Computed values

Compound, Space group, System, Functional, Surface energy σ [J m⁻²]
RaCoO6At, "P312, no. 149", "(11-20)-oriented surface, 5.2 Å thick", HSE06, 0.7
intermetallic Ni4InSn6, "I-42m, no. 121", "(001)-oriented surface, 4.7 Å thick", PBEsol, 0.9
silver tin chromium selenide AgSnCrSe3, "Cmcm, no. 63", "(010)-oriented surface, 7.2 Å thick", PET-OMat-S (machine-learned potential), 0.2
intermetallic MnAgAl2, "P4/mmm, no. 123", "(110)-oriented surface, 3.9 Å thick", PET-OMat-S (machine-learned potential), 1.3